Computed values

Crystal & Space group & Method & Inverse range of the screening [Å⁻¹] \\
\hline
ZnBe(SeCN)4 & P21 & a fit to the RPA's screening (on r²SCAN's bands) & 1.15 \\
Ba2CdSe3 & Pnma & a fit to the RPA's screening (on r²SCAN's bands) & 1.20 \\
KInTe2 & I4/mcm & a fit to the RPA's screening (on r²SCAN's bands) & 1.14 \\
HgInAlTe4 & I-4 & a fit to the RPA's screening (on r²SCAN's bands) & 1.12 \\